{"compound": "LaF3 (0001) surface", "system": "reaction LaBr* + 2 F* → La vacancy + LaF2Br(g) at a top La atom (originally bonded to 9 F), lateral cell area of 1.33 nm²", "method": "RPBE//r2SCAN+rVV10", "remark": "not checked against measurements", "desorption energy of the etch product [eV]": 2.98}
{"compound": "beta-Si3N4", "system": "substitutional Fe on the Si site, charge 0, spin 2, about Cs symmetry, nucleus: Si with 4 N at 1.73 to 1.74 Å, 3.02 Å from the atom with the most spin", "method": "HSE06", "remark": "the ground state is unsure; the isotropic part lacks core polarization", "isotropic ²⁹Si hyperfine coupling a [MHz]": -2.77, "axial ²⁹Si hyperfine coupling b (A∥ = a + 2b) [MHz]": -0.69}
{"compound": "bare W(110)", "system": "reaction HfCp2Me2 → Hf(C5H5)2Me* + Me* (HfCp2Me2 = bis(cyclopentadienyl)dimethylhafnium) at a full inhibitor layer of acetylacetone (enol) (bound by Hacac → C5H7O2* + ½ H2; 2.7 per nm²), less one molecule per cell,, 1.48 nm² cell, gas at 10 Pa", "method": "transition-state theory on optB88-vdW//r2SCAN+rVV10", "remark": "not checked against measurements; no saddle was found; the products lie above the transition state; with estimated vibrations", "log10 of the forward rate per site in s⁻¹, ignoring the reverse reaction (250 °C)": 4.0}
{"compound": "hydroxyl-covered (0001) face of alpha-Al2O3 bearing 15.3 bridged OH groups per square nanometre", "system": "surface O atom (bonded to H and 2 Al, and to O of the adsorbate; donating 2 H bonds to O; level with the adsorbate-free surface's top heavy atom) beside adsorbed atomic O, coverage = 0.73/nm2", "method": "HSE06 ΔSCF on r2SCAN+rVV10 geometries", "core-level O 1s binding energy (from the vacuum level of the adsorbate-free surface, calibrated to one measured line) [eV]": 537.93, "core-level O 1s binding-energy shift (relative to the substrate's own line) [eV]": 3.77}
{"compound": "decomposition of Ru(PF3)5(g) into Ru(s) and 5 PF3(g)", "method": "rev-vdW-DF2", "remark": "this method missed its lab check, putting depositions too far uphill", "electronic reaction energy [eV]": 2.30, "reaction free energy with each gas at 1 bar (200 °C) [eV]": -1.16, "reaction free energy with each gas at 1 bar (300 °C) [eV]": -1.81, "reaction free energy with each gas at 1 bar (400 °C) [eV]": -2.45}
{"compound": "solid Zn(Me)2", "system": "P21/c phase, molecular solid, 4 formula units in each primitive cell", "method": "r2SCAN-D4//rev-vdW-DF2", "remark": "the same calculation in rev-vdW-DF2 missed its lab check on differences between like compounds; melting and decomposition are ignored; this method overstates metal-organics' vapor pressures, on average over tenfold", "log10 of the vapor pressure in Pa (-150 °C)": -6.6, "log10 of the vapor pressure in Pa (-100 °C)": -0.9, "log10 of the vapor pressure in Pa (-50 °C)": 2.3, "log10 of the vapor pressure in Pa (25 °C)": 4.9, "sublimation temperature at a vapor pressure of 1 Torr [K]": 221}
{"compound": "wurtzite AlN", "space_group": "P63mc", "system": "Si on N's site, charge +2, spin 3/2, about C3v symmetry, nucleus: Si with 4 Al at 2.39 to 2.42 Å, part of the defect and with the most spin", "method": "r2SCAN on HSE06 geometries", "remark": "the isotropic part lacks core polarization", "isotropic ²⁹Si hyperfine coupling a [MHz]": -64.6, "axial ²⁹Si hyperfine coupling b (A∥ = a + 2b) [MHz]": 1.05}
{"compound": "excess chlorine atom in a-Ta36Si14N50", "system": "in one cell, at the most stable site, with nearby atoms Ta 2.49, Si 2.63, N 2.67, N 2.73, N 2.74, N 2.78, Ta 2.79, N 2.83, N 2.84, Ta 2.84 Å away", "method": "r²SCAN", "remark": "a learned potential made the glass", "Bader charge of Cl [e]": -0.67, "rough partial volume of Cl [Å³]": 10.8, "largest displacement of a host atom (one of Ta) [Å]": 0.81}
{"compound": "ZrO2 (amorphous)", "system": "reaction Zr-O + HCl → Zr-Cl + H-O of one molecule with one Zr-O bond, single 2 Å bond picked for low TS energy, attacked Zr 6-fold coordinated by O, leaving O 2-fold coordinated by Zr, bond angle at that O 146°", "method": "PBE0-D3(BJ) on r2SCAN+rVV10 geometries", "remark": "a learned potential made the glass", "computed gap of the cell at Γ (before the molecule comes) [eV]": 6.01, "computed gap of the cell at Γ (with the molecule beside it, before it reacts) [eV]": 5.90}
{"compound": "monoclinic (P21/c) ZrO2 with Lu on 3.12% of the cation sites and Ta on 3.12% of the cation sites", "system": "stress-free, one quasi-random Zr30LuTaO64 cell", "method": "r2SCAN+rVV10", "remark": "not checked against measurements", "mean optical permittivity": 4.90}
{"compound": "amorphous Si2N2O functionalized with NH2 at 1.7/nm², OH at 3.4/nm² and NH at 3.4/nm²", "system": "reaction aniline → NHPh* + H* (by N-H scission, opening one of the surface's Si-N bonds), 1.18 nm² supercell, gas pressure 10 Pa", "method": "transition-state theory on optB88-vdW//r2SCAN+rVV10", "remark": "r2SCAN+rVV10 missed its lab check on sticking probabilities; its edge-sharing tetrahedra may be unusually reactive; one patch of a glass that a learned potential made; the product can fall back, so it assumes a further step that takes 1 s; the slab has a lower form; with estimated vibrations", "log10 of the net rate per site in s⁻¹, ignoring competing reactions (150 °C)": -9.9, "log10 of the net rate per site in s⁻¹, ignoring competing reactions (250 °C)": -8.2, "log10 of the net rate per site in s⁻¹, ignoring competing reactions (350 °C)": -7.5, "log10 of the net rate per site in s⁻¹, ignoring competing reactions (450 °C)": -8.2}
{"compound": "dissociation of gaseous HfOI2⁺ into HfOI and I⁺", "method": "ωB97M-V//ωB97X-D3(BJ)", "remark": "not checked against measurements; includes a large, rough spin-orbit shift", "dissociation energy at 0 K [eV]": 4.48}
{"compound": "zinc-blende GaAs", "space_group": "F-43m", "system": "interstitial Ni, net spin 1 μB at charge +1 and 0 μB at charge 0, in a metastable form at charge 0", "method": "r²SCAN", "remark": "one charge would lose its carrier to a band; from an extrapolated curve; such values missed their lab check", "relaxation energy (charge +1, from the geometry of charge 0) [eV]": 0.52}
{"compound": "cubic Co", "space_group": "#225", "system": "F diffusing interstitially, spin-polarized, FM order", "method": "RPBE", "remark": "not checked against measurements", "migration barrier for diffusion in three dimensions (without zero-point energy) [eV]": 0.54, "migration barrier for diffusion in three dimensions (with zero-point energy) [eV]": 0.51}
{"compound": "bare, unpassivated (110) RuAl", "system": "C atom (in CHO2; bonded to 2 O, and to 2 Ru of the surface) of reacted HCOOH (split into CHO2 (on Al and Ru) and H (on Ru)), coverage = 1.00/nm2", "method": "r2SCAN+rVV10", "remark": "other products may be lower", "shortest bond length C-O [Å]": 1.32, "longest bond length C-O [Å]": 1.34, "shortest bond length C-Ru (to the surface) [Å]": 2.00, "longest bond length C-Ru (to the surface) [Å]": 2.29, "height above the adsorbate-free surface's top heavy atom [Å]": 1.6}
{"compound": "vacuum-separated HfO2 (-111) slab containing 8 cation layers and constructed from the monoclinic structure (space group P21/c)", "system": "with 4 adsorbed H2O per face in a 44 Å² surface unit cell", "method": "r2SCAN+rVV10", "remark": "not checked against measurements; some molecules are loosely bound and turn easily; sensitive to the arrangement of H", "magnitude of the difference between its faces' vacuum levels [eV]": 0.00, "change in ionisation energy from the bare film (from the bulk band edge, mean of both faces) [eV]": -1.81}
{"compound": "*CH2NCH2 → *CH2NCH + *H on the Ni/Si-terminated NiSi(111) facet", "method": "RPBE//rev-vdW-DF2", "activation barrier from the adsorbed reactant [eV]": 1.30}
{"compound": "peroxide O-O dimer (self-trapped holes, defect charge +2) in amorphous Ga-Zn-O (5:1 Ga:Zn)", "system": "on atoms within a few Å of an O site at the top of the valence band, originally bonded to Ga at 1.75 Å, Ga at 1.79 Å", "method": "HISS", "remark": "a learned potential made the glass; not checked against measurements, and a related check on crystals missed; one site in one model", "transition level below conduction band (+2/0) [eV]": 3.00, "transition level above valence band (+2/0) [eV]": 1.38}
{"compound": "amorphous 2:1:1 indium-gallium-zinc oxide", "system": "Zn atom (bonded to 5 O at 2.02 to 2.37 Å), defect-free quenched configuration #6", "method": "r2SCAN with semicore states", "remark": "such values missed their lab check; a learned potential made the glass", "quadrupole coupling C_Q of ⁶⁷Zn [MHz]": -11.6}
{"compound": "HCO⁻ + OH channel of dissociative attachment to HCOOH in the gas phase", "system": "parent molecule: formic acid", "method": "B2GP-PLYP-D3(BJ)//ωB97X-D3(BJ)", "remark": "not checked against measurements", "thermochemical threshold energy at 0 K [eV]": 4.35}
{"compound": "cubic CoSi", "space_group": "#198", "system": "substitutional vanadium on the Si site", "method": "RPBE + defect scattering theory", "remark": "not checked against measurements; only the initial slope, as a whole at.% may add far less; may not be converged with the cell's size", "residual resistivity in the dilute limit [μΩ cm per at.%]": 44.4}
{"compound": "gaseous ZnHBr", "system": "name: bromohydridozinc", "method": "binary-encounter-Bethe (BEB) theory on Hartree-Fock orbitals with an ωB97M-V threshold", "remark": "not checked against measurements", "peak total electron-impact ionization cross section [Å²]": 7.46, "electron energy at the peak of the ionization cross section [eV]": 65}
{"compound": "diamond cubic Si", "space_group": "Fd-3m", "system": "B on Si's site next to interstitial C, charge 0, spin 1/2, about C2v symmetry, nucleus: C with 1 B at 1.47 Å and 2 Si at 1.87 Å, part of the defect and with the most spin", "method": "DD-PBE0 on HSE06 geometries", "isotropic ¹³C hyperfine coupling a [MHz]": 44.8, "axial ¹³C hyperfine coupling b (A∥ = a + 2b) [MHz]": 45.3, "net spin on the atom (in its Voronoi cell) [electrons]": 0.498}
{"compound": "ScF3(100) surface at its five-coordinated site", "system": "top Sc atom (originally bonded to 5 F) carrying 1 HCOO (the surface has 1 F fewer), lateral cell area of 1.62 nm²", "method": "r2SCAN+rVV10", "Bader charge of the Sc atom [e]": 2.28, "total Bader charge of the ligands [e]": -0.69, "outward displacement of the Sc atom [Å]": 0.06, "length of the Sc atom's shortest bond to the surface [Å]": 2.01, "number of the Sc atom's remaining bonds to the surface": 5}
{"compound": "wurtzite Zn0.67Mg0.33O with 4.17% Ca on the cation sublattice", "system": "single-domain, fully relaxed Zn30Mg16Ca2O48 supercell, one special quasi-random structure", "method": "r2SCAN+rVV10", "remark": "not checked against measurements", "piezoelectric constant e33 [C/m²]": 1.56, "piezoelectric constant e31 [C/m²]": -0.66, "piezoelectric constant e15 [C/m²]": -0.47, "piezoelectric constant e31,f of a clamped film [C/m²]": -1.62}
{"compound": "bare Ir(111) slab", "system": "F atom (in F3S; bonded to S; one of 3 alike) of reacted SF4 (split into F3S (on Ir) and F (on Ir)), coverage = 0.98/nm2", "method": "r2SCAN+rVV10", "remark": "other products may be lower", "bond length F-S [Å]": 1.64, "height above the adsorbate-free surface's top heavy atom [Å]": 2.8}
{"compound": "the gas-phase dissociative electron attachment e⁻ + SbH2(OiPr) → SbH2⁻ + OiPr", "method": "r2SCAN-D4//ωB97X-D3(BJ)", "remark": "not checked against measurements", "thermochemical threshold energy at 0 K [eV]": 1.29}
{"compound": "monoclinic InGaZnO4", "space_group": "#10", "system": "substitutional P on the O site, ordered-cation cell, O site, neighbours 2 Ga + 2 Zn, d_avg = 2.03 Å, M = 1 μB (q = 0), M = 0 μB (q = -1), metastable at q = -1", "method": "DD-r2SCAN", "remark": "one charge is never the lowest (negative U)", "transition level above valence band (0/-1) [eV]": 3.12, "transition level below conduction band (0/-1) [eV]": 0.96}
{"compound": "the gas-phase silylation TiBr4 + SiH2Cl2 → Ti(SiHCl2)Br3 + HBr", "method": "CCSD(T)//ωB97X-D3(BJ)", "remark": "not checked against measurements; its basis overbinds saddles with such heavy atoms, so the barrier is probably too low", "activation enthalpy at 298 K (from separated reactants, singlet path) [kJ/mol]": 197.7}
{"compound": "the reaction SiCl2* → SiCl* + Cl* on Mo(321)", "method": "optB88-vdW//rev-vdW-DF2", "remark": "the same calculation in rev-vdW-DF2 missed its lab check; no saddle, as the path falls straight to the products; a reactant or product has no intact minimum; further bonds break past the saddle", "energy of the proposed path's top relative to the gas-phase reactant [eV]": -3.80}
{"compound": "rupture of the silicon–carbon bond of the low-k organosilicate model compound Si(OH)2F-CH3 by the HF2⁻ anion in an aqueous medium", "system": "direct mechanism with no adduct intermediate, 3 additional explicit waters, etchant concentration 1 mol/L", "method": "ωB97M-V/SMD//B3LYP-D4", "remark": "this method missed its lab check", "Gibbs energy of the reactant complex relative to the separated reactants (25 °C) [kJ/mol]": 9.8, "Gibbs energy of the transition state relative to the separated reactants (Si-F forms, Si-C breaks and H transfer, 25 °C) [kJ/mol]": 142.7, "Gibbs energy of the product complex relative to the separated reactants (25 °C) [kJ/mol]": -101.1}
{"compound": "alpha-quartz SiO2", "system": "Fe at an interstitial site, charge +1, spin 3/2, about C2 symmetry, nucleus: Si with 4 O at 1.59 to 1.65 Å, 2.73 Å from the atom with the most spin", "method": "r2SCAN on HSE06 geometries", "remark": "the isotropic part lacks core polarization", "isotropic ²⁹Si hyperfine coupling a [MHz]": 2.15, "axial ²⁹Si hyperfine coupling b (A∥ = a + 2b) [MHz]": -0.73}